Relaxed structures from a DFT study of the reaction Al-O-H* + LaCp3 → Al-O-La(C5H5)2* + CpH (next cycle's ligand exchange; following O-H* + AlMe3 → O-AlMe2* + CH4 and then O-AlMe2* + H2O → O-AlMe(OH)* + CH4 and then O-AlMe(OH)* + H2O → O-Al(OH)2* + CH4; the grafted Al is bonded to one O and one OH of the surface) on α-cristobalite SiO2(101) with 4.9 single silanols per nm²

They can include metastable forms, forms that only their symmetry keeps from distorting, and reference structures, such as a clean host or a free molecule. Many lattices were held, and may come from another functional. Learned potentials proposed many of the starting structures, and made any amorphous part.

A slab (1 Al, 17 H, 66 O and 32 Si atoms), relaxed in r2SCAN+rVV10 with the first 40 atoms held:
116
Lattice="12.8567 0 0 -2.0524 12.6918 0 0 0 27.5" pbc="T T F"
H 7.08 2.814 6
H 3.353 5.987 6
H -0.375 9.16 6
H 8.755 12.333 6
H 1.73 0.184 6.474
H 10.859 3.357 6.474
H 7.132 6.53 6.474
H 3.405 9.703 6.474
O 5.86 1.102 7.332
O 2.133 4.275 7.332
O 11.262 7.448 7.332
O 7.535 10.621 7.332
Si 6.589 2.542 7.355
Si 2.862 5.715 7.355
Si -0.866 8.888 7.355
Si 8.264 12.061 7.355
Si 2.254 0.294 7.843
O 9.266 0.518 7.774
Si 11.383 3.467 7.843
O 5.539 3.691 7.774
Si 7.656 6.64 7.843
O 1.812 6.864 7.774
Si 3.929 9.813 7.843
O 10.942 10.037 7.774
O 0 2.816 7.898
O 9.129 5.989 7.898
O 5.402 9.162 7.898
O 1.675 12.335 7.898
Si 5.232 0.017 8.345
O 2.383 1.84 8.29
Si 1.505 3.19 8.345
O 11.512 5.013 8.29
Si 10.634 6.363 8.345
O 7.785 8.186 8.29
Si 6.907 9.536 8.345
O 4.058 11.358 8.29
O 7.806 2.577 8.414
O 4.078 5.75 8.414
O 0.351 8.923 8.414
O 9.48 12.096 8.414
Si 5.381 4.892 8.848
Si 9.099 1.717 8.854
O 10.409 2.667 8.867
O 6.679 5.854 8.866
Si 1.652 8.065 8.851
O 2.956 9.018 8.867
Si 10.783 11.24 8.861
O -0.775 12.199 8.865
O 5.232 0.698 9.798
O 1.535 3.803 9.84
O 10.666 7.008 9.823
O 6.91 10.185 9.822
O 8.853 1.148 10.345
O 5.205 4.307 10.343
O 1.466 7.473 10.345
O 10.626 10.69 10.379
O 9.22 5.334 11.232
Si 4.583 0.472 11.251
O 0.061 2.191 11.307
Si 0.884 3.588 11.297
Si 9.993 6.758 11.262
O 5.449 8.584 11.297
Si 6.25 10 11.28
O 1.747 11.745 11.252
O 3.552 1.675 11.584
O -0.119 4.821 11.6
O 8.968 7.963 11.59
O 5.25 11.21 11.615
Si 9.357 1.339 11.871
Si 5.684 4.545 11.871
Si 1.928 7.723 11.877
Si 11.089 10.886 11.926
O 10.826 0.684 12.019
O 7.151 3.939 12.147
O 9.524 2.905 12.248
O 5.81 6.127 12.194
O 3.397 7.098 12.158
O 2.069 9.291 12.205
O -0.283 10.328 12.205
O 5.782 0.557 12.319
Si 12.336 1.125 12.373
O 2.028 3.604 12.441
Si 8.706 4.291 12.372
O 11.147 6.78 12.397
Si 4.946 7.471 12.351
O 7.442 9.988 12.375
Si 1.284 10.699 12.415
O -1.718 12.448 12.355
Si -0.374 5.935 12.747
Si 8.74 9.095 12.729
Si 3.383 2.768 12.773
O 4.613 3.819 12.831
O 0.876 6.96 12.843
O 10.037 10.056 12.845
Si 4.979 12.321 12.786
O 8.344 0.587 12.877
O 12.459 1.879 13.819
O 8.949 4.977 13.834
O 1.686 11.313 13.837
O 5.163 8.061 13.883
H 6.087 8.24 14.131
O 8.336 8.365 14.135
H 3.09 1.098 14.217
O 3.283 2.042 14.218
H 9.864 4.954 14.151
O -0.706 5.2 14.165
O 4.58 11.619 14.157
H -0.308 4.331 14.301
H 8.701 7.485 14.292
H 12.303 1.353 14.607
H 4.059 8.849 14.717
Al 3.071 11.181 14.893
O 3.322 9.351 15.184
H 3.29 9.098 16.114
O 2.787 11.599 16.519
H 2.67 12.478 16.87

A slab (1 Al, 10 C, 26 H, 1 La, 66 O and 32 Si atoms), relaxed in r2SCAN+rVV10 with the first 40 atoms held:
136
Lattice="12.8567 0 0 -2.0524 12.6918 0 0 0 27.5" pbc="T T F"
H 7.08 2.814 6
H 3.353 5.987 6
H -0.375 9.16 6
H 8.755 12.333 6
H 1.73 0.184 6.474
H 10.859 3.357 6.474
H 7.132 6.53 6.474
H 3.405 9.703 6.474
O 5.86 1.102 7.332
O 2.133 4.275 7.332
O 11.262 7.448 7.332
O 7.535 10.621 7.332
Si 6.589 2.542 7.355
Si 2.862 5.715 7.355
Si -0.866 8.888 7.355
Si 8.264 12.061 7.355
Si 2.254 0.294 7.843
O 9.266 0.518 7.774
Si 11.383 3.467 7.843
O 5.539 3.691 7.774
Si 7.656 6.64 7.843
O 1.812 6.864 7.774
Si 3.929 9.813 7.843
O 10.942 10.037 7.774
O 0 2.816 7.898
O 9.129 5.989 7.898
O 5.402 9.162 7.898
O 1.675 12.335 7.898
Si 5.232 0.017 8.345
O 2.383 1.84 8.29
Si 1.505 3.19 8.345
O 11.512 5.013 8.29
Si 10.634 6.363 8.345
O 7.785 8.186 8.29
Si 6.907 9.536 8.345
O 4.058 11.358 8.29
O 7.806 2.577 8.414
O 4.078 5.75 8.414
O 0.351 8.923 8.414
O 9.48 12.096 8.414
Si 9.109 1.724 8.849
Si 1.645 8.059 8.847
O 10.41 2.677 8.867
Si 5.377 4.895 8.86
O 6.684 5.845 8.862
O 2.948 9.019 8.866
Si 10.785 11.235 8.862
O -0.776 12.199 8.865
O 5.212 0.661 9.823
O 1.532 3.826 9.827
O 10.652 7.021 9.818
O 6.93 10.2 9.819
O 1.402 7.411 10.302
O 8.935 1.166 10.361
O 5.193 4.35 10.37
O 10.641 10.655 10.37
O 5.452 8.506 11.144
O 0.079 2.167 11.248
O 9.193 5.354 11.219
Si 6.229 9.913 11.243
Si 4.515 0.448 11.259
Si 0.86 3.589 11.27
Si 9.983 6.768 11.255
O 1.674 11.731 11.289
O 3.552 1.684 11.616
O -0.178 4.789 11.585
O 8.951 7.963 11.603
O 5.221 11.143 11.593
Si 1.928 7.648 11.815
Si 9.415 1.405 11.888
Si 5.641 4.595 11.913
Si 11.091 10.865 11.92
O 3.395 7.022 12.003
O 2.047 9.227 12.084
O 10.87 0.792 12.187
O 7.115 3.969 12.167
O 5.725 0.464 12.348
O 9.49 2.963 12.289
O 5.77 6.153 12.305
O -0.307 10.271 12.26
O -1.686 12.435 12.282
Si 12.434 1.141 12.404
O 1.996 3.625 12.419
Si 8.66 4.348 12.378
O 11.141 6.787 12.383
Si 4.9 7.534 12.359
O 7.388 9.955 12.385
Si 1.278 10.606 12.41
Si 5.014 12.336 12.644
Si -0.393 5.917 12.73
Si 8.718 9.096 12.73
O 8.346 0.599 12.818
Si 3.333 2.786 12.799
O 0.884 6.905 12.816
O 9.988 10.089 12.837
O 4.599 3.794 12.857
O 5.057 8.346 13.706
O 8.904 5.071 13.826
O 1.759 11.114 13.844
O -0.172 1.823 13.861
H 9.819 5.051 14.148
H 0.738 1.775 14.195
O 2.998 2.089 14.215
O -0.757 5.201 14.15
H 8.509 7.412 14.199
O 8.373 8.371 14.168
O 4.704 11.68 14.151
H -0.366 4.336 14.323
H 8.269 11.811 14.388
H 3.623 1.489 14.69
Al 3.01 11.503 14.946
H 5.471 11.836 14.866
C 7.869 11.562 15.363
H 7.026 5.909 15.478
O 4.645 0.361 15.588
H 4.367 6.164 15.643
La 6.015 9.173 15.567
H 8.346 0.414 15.658
O 3.642 10.253 16.006
C 6.706 12.143 15.954
H 9.3 10.057 16.128
C 6.49 6.487 16.222
H 5.077 0.769 16.339
C 5.088 6.605 16.318
C 8.419 10.666 16.286
H 3.072 9.731 16.573
C 7.068 7.235 17.278
C 6.574 11.593 17.266
C 4.797 7.431 17.426
H 8.126 7.332 17.485
C 7.628 10.699 17.466
H 3.807 7.683 17.789
C 6.019 7.814 18.026
H 5.813 11.857 17.989
H 7.809 10.119 18.361
H 6.126 8.428 18.91

A slab (1 Al, 10 C, 26 H, 1 La, 66 O and 32 Si atoms), relaxed in r2SCAN+rVV10 with the first 40 atoms held:
136
Lattice="12.8567 0 0 -2.0524 12.6918 0 0 0 27.5" pbc="T T F"
H 7.08 2.814 6
H 3.353 5.987 6
H -0.375 9.16 6
H 8.755 12.333 6
H 1.73 0.184 6.474
H 10.859 3.357 6.474
H 7.132 6.53 6.474
H 3.405 9.703 6.474
O 5.86 1.102 7.332
O 2.133 4.275 7.332
O 11.262 7.448 7.332
O 7.535 10.621 7.332
Si 6.589 2.542 7.355
Si 2.862 5.715 7.355
Si -0.866 8.888 7.355
Si 8.264 12.061 7.355
Si 2.254 0.294 7.843
O 9.266 0.518 7.774
Si 11.383 3.467 7.843
O 5.539 3.691 7.774
Si 7.656 6.64 7.843
O 1.812 6.864 7.774
Si 3.929 9.813 7.843
O 10.942 10.037 7.774
O 0 2.816 7.898
O 9.129 5.989 7.898
O 5.402 9.162 7.898
O 1.675 12.335 7.898
Si 5.232 0.017 8.345
O 2.383 1.84 8.29
Si 1.505 3.19 8.345
O 11.512 5.013 8.29
Si 10.634 6.363 8.345
O 7.785 8.186 8.29
Si 6.907 9.536 8.345
O 4.058 11.358 8.29
O 7.806 2.577 8.414
O 4.078 5.75 8.414
O 0.351 8.923 8.414
O 9.48 12.096 8.414
Si 9.109 1.723 8.849
Si 1.644 8.059 8.847
O 10.41 2.677 8.867
Si 5.377 4.895 8.86
O 6.684 5.845 8.862
O 2.948 9.017 8.866
Si 10.785 11.235 8.861
O -0.776 12.199 8.865
O 5.217 0.661 9.823
O 1.533 3.824 9.828
O 10.649 7.02 9.819
O 6.936 10.205 9.816
O 1.392 7.415 10.303
O 8.934 1.163 10.36
O 5.197 4.347 10.369
O 10.639 10.653 10.368
O 5.472 8.497 11.128
O 0.084 2.164 11.249
O 9.208 5.347 11.23
Si 6.238 9.91 11.24
Si 4.522 0.441 11.259
Si 0.866 3.586 11.272
Si 9.992 6.764 11.262
O 1.682 11.724 11.279
O 3.559 1.676 11.621
O -0.169 4.786 11.592
O 8.957 7.955 11.62
O 5.222 11.131 11.595
Si 1.932 7.645 11.811
Si 9.418 1.394 11.887
Si 5.649 4.591 11.911
Si 11.095 10.862 11.917
O 3.402 7.017 11.971
O 2.055 9.223 12.09
O 10.875 0.782 12.179
O 7.123 3.968 12.167
O -0.302 10.265 12.248
O 9.493 2.95 12.292
O 5.774 6.149 12.304
Si 4.904 7.531 12.336
O -1.677 12.432 12.28
O 5.731 0.453 12.35
Si 12.437 1.135 12.401
O 2.004 3.618 12.419
Si 8.669 4.339 12.385
O 11.157 6.79 12.383
O 7.396 9.957 12.382
Si 1.281 10.603 12.402
Si 5.019 12.324 12.649
Si -0.38 5.916 12.736
Si 8.723 9.098 12.738
O 8.354 0.583 12.82
Si 3.341 2.78 12.801
O 0.901 6.899 12.823
O 9.996 10.089 12.839
O 4.607 3.79 12.857
O 5.042 8.352 13.68
O 8.915 5.053 13.837
O 1.754 11.123 13.835
O -0.176 1.814 13.861
H 0.732 1.765 14.2
O 3.008 2.087 14.219
H 9.833 5.033 14.153
O -0.749 5.205 14.157
H 8.525 7.433 14.226
O 8.371 8.388 14.182
O 4.707 11.668 14.156
H -0.353 4.344 14.337
H 8.397 11.637 14.6
H 3.634 1.49 14.695
Al 3.006 11.498 14.94
H 5.479 11.809 14.872
H 4.808 5.882 15.269
C 7.885 11.435 15.533
O 4.653 0.354 15.594
H 8.424 0.368 15.618
La 5.955 9.124 15.577
H 7.42 6.001 15.828
O 3.604 10.224 15.992
C 6.696 12.086 15.982
C 5.254 6.417 16.096
H 5.092 0.754 16.345
C 6.634 6.503 16.379
H 3.008 9.685 16.516
H 9.155 9.89 16.481
C 8.293 10.544 16.532
C 4.565 7.179 17.062
H 3.488 7.286 17.124
C 6.407 11.586 17.29
C 6.798 7.309 17.532
C 7.385 10.648 17.621
H 5.586 11.901 17.922
H 7.739 7.548 18.011
C 5.518 7.73 17.954
H 7.436 10.086 18.544
H 5.302 8.349 18.816

A slab (1 Al, 10 C, 26 H, 1 La, 66 O and 32 Si atoms), relaxed in r2SCAN+rVV10 with the first 40 atoms held:
136
Lattice="12.8567 0 0 -2.0524 12.6918 0 0 0 27.5" pbc="T T F"
H 7.08 2.814 6
H 3.353 5.987 6
H -0.375 9.16 6
H 8.755 12.333 6
H 1.73 0.184 6.474
H 10.859 3.357 6.474
H 7.132 6.53 6.474
H 3.405 9.703 6.474
O 5.86 1.102 7.332
O 2.133 4.275 7.332
O 11.262 7.448 7.332
O 7.535 10.621 7.332
Si 6.589 2.542 7.355
Si 2.862 5.715 7.355
Si -0.866 8.888 7.355
Si 8.264 12.061 7.355
Si 2.254 0.294 7.843
O 9.266 0.518 7.774
Si 11.383 3.467 7.843
O 5.539 3.691 7.774
Si 7.656 6.64 7.843
O 1.812 6.864 7.774
Si 3.929 9.813 7.843
O 10.942 10.037 7.774
O 0 2.816 7.898
O 9.129 5.989 7.898
O 5.402 9.162 7.898
O 1.675 12.335 7.898
Si 5.232 0.017 8.345
O 2.383 1.84 8.29
Si 1.505 3.19 8.345
O 11.512 5.013 8.29
Si 10.634 6.363 8.345
O 7.785 8.186 8.29
Si 6.907 9.536 8.345
O 4.058 11.358 8.29
O 7.806 2.577 8.414
O 4.078 5.75 8.414
O 0.351 8.923 8.414
O 9.48 12.096 8.414
Si 1.647 8.059 8.844
Si 9.108 1.725 8.85
O 10.411 2.676 8.868
Si 5.372 4.894 8.853
O 6.685 5.838 8.865
O 2.949 9.019 8.865
Si 10.785 11.236 8.863
O -0.776 12.198 8.864
O 5.229 0.661 9.822
O 1.538 3.824 9.829
O 10.659 6.984 9.837
O 6.949 10.2 9.819
O 5.134 4.334 10.347
O 1.41 7.409 10.296
O 8.925 1.188 10.37
O 10.644 10.66 10.374
O 5.534 8.45 11.126
O 0.112 2.146 11.243
Si 6.273 9.875 11.246
Si 4.541 0.42 11.258
Si 0.888 3.572 11.28
O 9.241 5.328 11.3
Si 10.048 6.734 11.304
O 1.703 11.705 11.263
O 3.574 1.644 11.637
O -0.148 4.763 11.623
O 5.234 11.077 11.607
O 9.013 7.93 11.655
Si 1.971 7.64 11.796
Si 9.416 1.385 11.9
Si 5.639 4.541 11.871
O 3.442 7.006 11.945
Si -1.74 10.86 11.919
O 7.107 3.869 12.015
O 10.884 0.782 12.149
O 2.097 9.219 12.07
O -0.278 10.258 12.232
O 5.752 0.417 12.348
O 5.802 6.089 12.291
Si 4.949 7.485 12.328
O -1.666 12.427 12.3
Si 12.443 1.129 12.394
O 9.46 2.924 12.387
O 2.032 3.59 12.42
Si 8.614 4.304 12.378
O 11.213 6.75 12.419
O 7.432 9.934 12.385
Si 1.306 10.587 12.389
Si 5.034 12.28 12.645
O 8.372 0.533 12.818
Si 3.358 2.749 12.815
Si -0.308 5.893 12.782
O 0.947 6.913 12.814
Si 8.762 9.084 12.753
O 4.633 3.75 12.861
O 10.027 10.083 12.851
O 5.098 8.294 13.679
O 8.717 5.093 13.809
O 1.778 11.102 13.824
O -0.213 1.825 13.854
H 0.689 1.811 14.209
O 3.031 2.063 14.236
O -0.466 5.209 14.238
O 8.409 8.386 14.204
O 4.723 11.633 14.161
H -0.52 4.247 14.27
H 8.606 7.438 14.255
H 8.441 4.63 14.606
H 3.645 1.452 14.704
H 5.51 11.733 14.836
H 6.092 5.716 14.948
H 8.688 11.303 14.899
Al 3.024 11.431 14.95
H 8.674 0.214 15.409
O 4.675 0.274 15.633
La 6.007 9.036 15.594
C 8.012 11.213 15.74
C 6.014 6.24 15.892
C 6.823 11.975 15.934
O 3.611 10.116 15.961
H 3.818 6.485 16.102
H 5.086 0.653 16.41
H 2.992 9.554 16.432
H 8.143 6.51 16.53
C 4.812 6.661 16.495
C 7.087 6.679 16.705
C 8.189 10.396 16.865
H 8.999 9.693 17.014
C 6.288 11.615 17.206
C 5.138 7.361 17.682
H 5.397 12.029 17.662
C 6.544 7.361 17.816
C 7.121 10.645 17.769
H 4.434 7.789 18.386
H 7.109 7.791 18.632
H 6.975 10.17 18.729

A slab (1 Al, 10 C, 26 H, 1 La, 66 O and 32 Si atoms), relaxed in r2SCAN+rVV10 with the first 40 atoms held:
136
Lattice="12.8567 0 0 -2.0524 12.6918 0 0 0 27.5" pbc="T T F"
H 7.08 2.814 6
H 3.353 5.987 6
H -0.375 9.16 6
H 8.755 12.333 6
H 1.73 0.184 6.474
H 10.859 3.357 6.474
H 7.132 6.53 6.474
H 3.405 9.703 6.474
O 5.86 1.102 7.332
O 2.133 4.275 7.332
O 11.262 7.448 7.332
O 7.535 10.621 7.332
Si 6.589 2.542 7.355
Si 2.862 5.715 7.355
Si -0.866 8.888 7.355
Si 8.264 12.061 7.355
Si 2.254 0.294 7.843
O 9.266 0.518 7.774
Si 11.383 3.467 7.843
O 5.539 3.691 7.774
Si 7.656 6.64 7.843
O 1.812 6.864 7.774
Si 3.929 9.813 7.843
O 10.942 10.037 7.774
O 0 2.816 7.898
O 9.129 5.989 7.898
O 5.402 9.162 7.898
O 1.675 12.335 7.898
Si 5.232 0.017 8.345
O 2.383 1.84 8.29
Si 1.505 3.19 8.345
O 11.512 5.013 8.29
Si 10.634 6.363 8.345
O 7.785 8.186 8.29
Si 6.907 9.536 8.345
O 4.058 11.358 8.29
O 7.806 2.577 8.414
O 4.078 5.75 8.414
O 0.351 8.923 8.414
O 9.48 12.096 8.414
Si 1.645 8.065 8.836
Si 9.103 1.716 8.862
O 10.408 2.669 8.87
Si 5.379 4.901 8.869
O 6.69 5.842 8.863
O 2.953 9.017 8.867
Si 10.78 11.236 8.85
O -0.777 12.196 8.864
O 5.249 0.663 9.826
O 1.506 3.798 9.846
O 10.664 6.985 9.83
O 7.015 10.165 9.821
O 1.384 7.449 10.299
O 10.587 10.63 10.332
O 8.892 1.152 10.373
O 5.184 4.448 10.414
O 5.528 8.453 11.158
Si 6.327 9.852 11.234
O 1.643 11.748 11.205
Si 4.545 0.428 11.256
O 0.025 2.189 11.311
Si 0.852 3.583 11.309
O 9.251 5.276 11.257
Si 9.998 6.718 11.269
O 5.272 11.061 11.491
O 3.633 1.69 11.64
O 8.955 7.91 11.589
O -0.125 4.826 11.653
Si 1.927 7.719 11.791
Si 9.352 1.312 11.922
Si 11.061 10.849 11.865
Si 5.623 4.661 11.967
O 3.389 7.071 11.956
O 2.082 9.295 12.085
O -0.33 10.226 12.12
O 10.829 0.728 12.161
O 7.095 4.04 12.193
O -1.688 12.421 12.205
Si 1.215 10.644 12.33
O 5.732 0.326 12.372
Si 12.385 1.095 12.41
O 9.381 2.86 12.372
O 2.007 3.576 12.441
Si 8.66 4.305 12.421
O 11.143 6.757 12.408
Si 4.868 7.592 12.382
O 7.427 9.875 12.417
O 5.708 6.196 12.488
Si 5.004 12.152 12.626
O 8.314 0.436 12.848
Si 3.362 2.775 12.824
Si -0.35 5.974 12.777
O 0.898 7.004 12.815
Si 8.776 9.027 12.758
O 10.004 10.076 12.81
O 4.588 3.83 12.891
O 4.873 8.502 13.71
H 4.761 10.188 13.804
O 1.569 11.217 13.776
O 12.581 1.668 13.911
O 8.909 5.027 13.867
O 4.564 11.184 13.959
H 0.63 1.748 14.238
O 3.078 2.073 14.246
H 9.807 4.974 14.224
H 2.811 5.707 14.18
H 8.635 7.326 14.177
O 8.628 8.292 14.192
O -0.624 5.357 14.252
H 3.747 1.491 14.672
H 0.133 5.149 14.811
Al 2.909 11.433 14.821
C 2.8 5.949 15.235
O 4.922 0.353 15.416
H 1.188 7.479 15.378
C 1.951 6.887 15.869
H 7.414 9.899 15.905
O 3.025 10.073 15.942
La 4.541 8.053 16.014
H 5.444 0.686 16.145
H 4.39 4.622 16.052
C 3.644 5.389 16.224
H 2.164 9.757 16.236
H 7.833 7.362 16.627
C 6.91 9.385 16.713
C 7.126 8.039 17.089
C 2.271 6.904 17.249
C 3.312 5.973 17.467
C 5.935 9.924 17.579
H 5.551 10.937 17.556
H 1.78 7.495 18.013
C 6.291 7.751 18.192
H 3.764 5.741 18.422
C 5.546 8.915 18.491
H 6.241 6.809 18.723
H 4.82 9.02 19.289

A slab (1 Al, 10 C, 26 H, 1 La, 66 O and 32 Si atoms), relaxed in r2SCAN+rVV10 with the first 40 atoms held:
136
Lattice="12.8567 0 0 -2.0524 12.6918 0 0 0 27.5" pbc="T T F"
H 7.08 2.814 6
H 3.353 5.987 6
H -0.375 9.16 6
H 8.755 12.333 6
H 1.73 0.184 6.474
H 10.859 3.357 6.474
H 7.132 6.53 6.474
H 3.405 9.703 6.474
O 5.86 1.102 7.332
O 2.133 4.275 7.332
O 11.262 7.448 7.332
O 7.535 10.621 7.332
Si 6.589 2.542 7.355
Si 2.862 5.715 7.355
Si -0.866 8.888 7.355
Si 8.264 12.061 7.355
Si 2.254 0.294 7.843
O 9.266 0.518 7.774
Si 11.383 3.467 7.843
O 5.539 3.691 7.774
Si 7.656 6.64 7.843
O 1.812 6.864 7.774
Si 3.929 9.813 7.843
O 10.942 10.037 7.774
O 0 2.816 7.898
O 9.129 5.989 7.898
O 5.402 9.162 7.898
O 1.675 12.335 7.898
Si 5.232 0.017 8.345
O 2.383 1.84 8.29
Si 1.505 3.19 8.345
O 11.512 5.013 8.29
Si 10.634 6.363 8.345
O 7.785 8.186 8.29
Si 6.907 9.536 8.345
O 4.058 11.358 8.29
O 7.806 2.577 8.414
O 4.078 5.75 8.414
O 0.351 8.923 8.414
O 9.48 12.096 8.414
Si 1.648 8.062 8.849
Si 9.1 1.719 8.852
O 10.409 2.668 8.867
Si 5.38 4.894 8.85
O 6.681 5.851 8.865
O 2.954 9.015 8.869
Si 10.784 11.24 8.857
O -0.774 12.198 8.866
O 5.236 0.692 9.808
O 1.549 3.809 9.834
O 10.677 7.006 9.824
O 6.922 10.153 9.839
O 8.856 1.155 10.346
O 5.202 4.322 10.349
O 1.422 7.448 10.326
O 10.622 10.681 10.368
O 9.239 5.317 11.218
O 1.778 11.69 11.21
Si 4.593 0.43 11.26
O 0.077 2.166 11.264
Si 0.892 3.565 11.283
Si 10.013 6.74 11.263
O 5.47 8.531 11.317
Si 6.28 9.934 11.303
O -0.128 4.781 11.593
O 8.988 7.938 11.606
O 5.289 11.158 11.644
O 3.566 1.612 11.655
Si 1.927 7.661 11.847
Si 9.385 1.34 11.864
Si 5.687 4.538 11.879
Si -1.758 10.879 11.908
O 10.852 0.686 11.995
O 7.162 3.926 12.124
O 3.391 7.015 12.054
O 2.071 9.228 12.182
O -0.277 10.301 12.174
O 5.788 0.474 12.347
O 9.54 2.902 12.261
O 5.799 6.104 12.267
O -1.689 12.441 12.33
Si 12.363 1.117 12.359
O 2.037 3.587 12.423
Si 8.711 4.285 12.358
O 11.164 6.748 12.402
Si 4.908 7.447 12.386
O 7.46 9.922 12.413
Si 1.298 10.64 12.359
Si -0.365 5.888 12.748
Si 3.374 2.751 12.799
O 4.644 3.757 12.829
O 0.889 6.909 12.842
Si 8.786 9.061 12.76
O 10.057 10.061 12.842
Si 5.034 12.286 12.785
O 8.37 0.581 12.868
O 12.472 1.87 13.802
O 8.936 4.985 13.82
O 1.691 11.255 13.783
O 4.954 8.061 13.896
H 9.85 4.966 14.142
H -0.385 4.22 14.229
O -0.683 5.138 14.163
H 8.66 7.375 14.214
O 8.53 8.332 14.193
H 5.805 8.397 14.2
O 4.661 11.621 14.197
O 3.113 2.125 14.265
H -0.423 12.544 14.549
H -0.1 1.339 14.56
H 3.704 1.46 14.656
Al 3.066 11.447 14.815
H -1.567 10.319 15.517
C -0.842 12.423 15.539
O 4.595 0.172 15.809
H 3.098 9.345 15.975
O 2.821 10.255 16.116
C -1.406 11.241 16.065
H 5.298 0.702 16.197
H 1.581 1.725 16.46
C 1.205 0.714 16.563
C -1.755 11.487 17.416
La 1.065 11.543 17.361
C 0.63 0.135 17.717
H 10.617 10.787 18.086
H 0.466 0.632 18.664
H 5.931 0.25 18.766
C 3.009 12.448 19.18
H 3.657 10.322 19.267
H 3.628 1.439 19.494
C 2.898 11.07 19.456
C 3.85 0.382 19.565
C 1.619 10.839 20.013
C 0.942 12.078 20.088
H 1.234 9.885 20.353
H -0.051 12.237 20.485
